We ran PBEsol ΔSCF on r2SCAN+rVV10 geometries on an F atom (bonded to Mo, and to Hf of the surface; one of 2 alike) of intact adsorbed MoF6 on aminated m-HfO2(001) surface with bridging NH2 and bridging OH coverages of 3.8 and 3.8 nm⁻², respectively (adsorbate coverage of 0.95 per nm²) (remark: not checked against measurements; the surface is metastable, as it has a lower form; at best metastable, as a reacted form is lower) and found that its core-level F 1s binding-energy shift (relative to F bonded to Mo in gaseous MoF6) is -3.84 eV. We ran r2SCAN ΔSCF on r2SCAN+rVV10 geometries on an F atom (bonded to B; one of 2 alike) of intact adsorbed BF3 on bare (10-10) face of GaN (adsorbate coverage of 1.01 per nm²) (remark: not checked against measurements; partly dissociated, with a bond stretched by over 18%) and found that its core-level F 1s binding-energy shift (relative to F bonded to B in gaseous BF3) is -4.33 eV, its initial-state part of the F 1s shift (relative to F bonded to B in gaseous BF3) is -2.30 eV and its final-state (screening) part of the F 1s shift (relative to F bonded to B in gaseous BF3) is -2.03 eV. We ran r2SCAN ΔSCF on r2SCAN+rVV10 geometries on an F atom (bonded to Si, and to Si of the surface; one of 2 alike) of intact adsorbed SiF4 on bare β-Si3N4(0001) (coverage 0.67 per nm²) (remark: not checked against measurements; the surface is metastable, as it has a lower form; partly dissociated, with a bond stretched by over 18%; at best metastable, as a reacted form is lower) and found that its core-level F 1s binding-energy shift (relative to F bonded to Si in gaseous SiF4) is -1.00 eV, its initial-state part of the F 1s shift (relative to F bonded to Si in gaseous SiF4) is 1.52 eV and its final-state (screening) part of the F 1s shift (relative to F bonded to Si in gaseous SiF4) is -2.52 eV. We ran r2SCAN ΔSCF on r2SCAN+rVV10 geometries on an F atom (bonded to C, and to W of the surface; one of 3 alike) of intact adsorbed hexafluorobutadiene on bare W(110) (coverage 0.88 per nm²) (remark: not checked against measurements; at best metastable, as a reacted form is lower) and found that its core-level F 1s binding-energy shift (relative to F bonded to C in gaseous C4F6, a mean over 3 such atoms, after adding the adsorbate-free surface's work function) is -4.00 eV, its initial-state part of the F 1s shift (relative to F bonded to C in gaseous C4F6, a mean over 3 such atoms, after adding the adsorbate-free surface's work function) is -0.42 eV and its final-state (screening) part of the F 1s shift (relative to F bonded to C in gaseous C4F6, a mean over 3 such atoms, after adding the adsorbate-free surface's work function) is -3.58 eV. We ran HSE06 ΔSCF on r2SCAN+rVV10 geometries on an F atom (bonded to Mo; one of 2 alike) of intact adsorbed MoF6 on bare (100) face of MgO (adsorbate coverage of 0.71 per nm²) (remark: not checked against measurements; a bond of the surface opens; less sure, as electrons probably drifted into a level that the hole pulls down) and found that its core-level F 1s binding-energy shift (relative to F bonded to Mo in gaseous MoF6) is -3.79 eV. We ran RPBE ΔSCF on r2SCAN+rVV10 geometries on an F atom (bonded to 2 Al of the surface; one of 2 alike) of reacted ClF3 (split into Cl (on Al) and 3 × F (on Al)) on clean Al(111) (adsorbate coverage of 0.91 per nm²) (remark: not checked against measurements; other products may be lower) and found that its core-level F 1s binding-energy shift (relative to F bonded to Cl in gaseous ClF3, a mean over 3 such atoms, after adding the adsorbate-free surface's work function) is -3.56 eV. When an F atom (in C4F5; bonded to C; F-C 1.30 Å) of reacted hexafluorobutadiene (split into F (on Ir) and C4F5 (on Ir and O)) on Ir(111) with one fcc-bound O atom per four top-layer Ir atoms (2×2 periodicity) (adsorbate coverage of 0.98 per nm²) is calculated with r2SCAN ΔSCF on r2SCAN+rVV10 geometries (remark: not checked against measurements; other products may be lower), the core-level F 1s binding-energy shift (relative to F bonded to C in gaseous C4F6, F-C 1.31 Å, after adding the adsorbate-free surface's work function) is -2.42 eV, the initial-state part of the F 1s shift (relative to F bonded to C in gaseous C4F6, F-C 1.31 Å, after adding the adsorbate-free surface's work function) is -0.02 eV and the final-state (screening) part of the F 1s shift (relative to F bonded to C in gaseous C4F6, F-C 1.31 Å, after adding the adsorbate-free surface's work function) is -2.40 eV. When an F atom (in C5H2F6O2; bonded to C; one of 6 alike) of reacted hexafluoroacetylacetone (enol) (turned into C5H3F6O3 (with OH from the slab, on Ge)) on OH- and H-passivated Ge(100)-2×1 (one of each per dimer, OH lining one side of the row and H the other) (adsorbate coverage of 0.78 per nm²) is calculated with r2SCAN ΔSCF on r2SCAN+rVV10 geometries (remark: not checked against measurements; other products may be lower), the core-level F 1s binding-energy shift (relative to F bonded to C in gaseous Hhfac, a mean over 6 such atoms) is -2.03 eV, the initial-state part of the F 1s shift (relative to F bonded to C in gaseous Hhfac, a mean over 6 such atoms) is -0.69 eV and the final-state (screening) part of the F 1s shift (relative to F bonded to C in gaseous Hhfac, a mean over 6 such atoms) is -1.34 eV. We ran r2SCAN ΔSCF on r2SCAN+rVV10 geometries on an F atom (bonded to Si of the surface) of adsorbed atomic F on amorphous SiO2 surface with Si-CH3 species at an areal density of 4.1 nm⁻² (adsorbate coverage of 0.69 per nm²) (remark: not checked against measurements; one small patch, and a learned potential made the glass; at best metastable, as a reacted form is lower) and found that its core-level F 1s binding-energy shift (relative to F bonded to H in gaseous HF) is -3.58 eV, its initial-state part of the F 1s shift (relative to F bonded to H in gaseous HF) is -1.03 eV and its final-state (screening) part of the F 1s shift (relative to F bonded to H in gaseous HF) is -2.55 eV. We ran HSE06 ΔSCF on r2SCAN+rVV10 geometries on an F atom (in F5Mo; bonded to Mo; F-Mo 1.85 Å; one of 2 alike) of reacted MoF6 (split into F5MoO (with O from the slab, on Zn) and F (on Zn)) on bare wurtzite ZnO(10-10) (coverage 0.75 per nm²) (remark: not checked against measurements; other products may be lower; less sure, as electrons probably drifted into a level that the hole pulls down) and found that its core-level F 1s binding-energy shift (relative to F bonded to Mo in gaseous MoF6) is -2.62 eV. We ran r2SCAN ΔSCF on r2SCAN+rVV10 geometries on an F atom (bonded to Mo, and to Ti of the surface; one of 2 alike) of intact adsorbed MoF6 on bare (101) surface of anatase TiO2 (adsorbate coverage of 0.86 per nm²) (remark: not checked against measurements; at best metastable, as a reacted form is lower) and found that its core-level F 1s binding-energy shift (relative to F bonded to Mo in gaseous MoF6) is -2.49 eV, its initial-state part of the F 1s shift (relative to F bonded to Mo in gaseous MoF6) is -1.11 eV and its final-state (screening) part of the F 1s shift (relative to F bonded to Mo in gaseous MoF6) is -1.38 eV. We ran RPBE ΔSCF on r2SCAN+rVV10 geometries on an F atom (in F4Ta; bonded to Ta, and to Ti of the surface; one of 2 alike) of reacted TaF5 (split into F4Ta (on Si and Ti) and F (on Ti)) on bare C54-phase TiSi2(001) (adsorbate coverage of 0.64 per nm²) (remark: not checked against measurements; the thin slab distorts; the surface is metastable, as it has a lower form; other products may be lower) and found that its core-level F 1s binding-energy shift (relative to F bonded to Ta in gaseous TaF5, a mean over 5 such atoms, after adding the adsorbate-free surface's work function) is -4.08 eV. When an F atom (in C5HF6O2; bonded to C; one of 6 alike) of reacted hexafluoroacetylacetone (enol) (split into C5HF6O2 (on Al) and H (on O)) on clean α-Al2O3(0001) surface (adsorbate coverage of 0.73 per nm²) is calculated with PBEsol ΔSCF on r2SCAN+rVV10 geometries (remark: not checked against measurements; other products may be lower), the core-level F 1s binding-energy shift (relative to F bonded to C in gaseous Hhfac, a mean over 6 such atoms) is -0.72 eV. When an F atom (in F4W; bonded to W, and to Zr of the surface; F-W 1.99 Å, F-surface Zr 2.26 Å) of the adsorbed product of the step WF5* → WF4* + F* (earlier: WF6 dissociates at its bond to F) on pristine (-111) facet of m-ZrO2 (adsorbate coverage of 0.75 per nm²) is calculated with PBEsol ΔSCF on r2SCAN+rVV10 geometries (remark: not checked against measurements; the product may have lower forms), the core-level F 1s binding-energy shift (relative to F bonded to W in gaseous WF6) is -2.63 eV. When a F–Na defect pair (F_O–Na_Sn) in romarchite (SnO) (charge 0, atom: F with 1 Na at 2.22 Å, 3 Sn at 2.33 to 2.39 Å and 4 O at 2.62 to 2.77 Å, part of the defect) is calculated with r2SCAN ΔSCF (remark: such values missed their lab check, which had only other elements), the core-level F 1s binding-energy shift (relative to F on O's site at charge +1) is -0.36 eV, the initial-state part of the F 1s shift (relative to F on O's site at charge +1) is -0.56 eV and the final-state (screening) part of the F 1s shift (relative to F on O's site at charge +1) is 0.20 eV. When an F atom (bonded to Al of the surface) of reacted F2 (split into 2 × F (on Al)) on bare AlN(10-10) (coverage 1.08 per nm²) is calculated with r2SCAN ΔSCF on r2SCAN+rVV10 geometries (remark: not checked against measurements; other products may be lower), the core-level F 1s binding-energy shift (relative to F bonded to F in gaseous F2) is -7.52 eV, the initial-state part of the F 1s shift (relative to F bonded to F in gaseous F2) is -5.35 eV and the final-state (screening) part of the F 1s shift (relative to F bonded to F in gaseous F2) is -2.17 eV.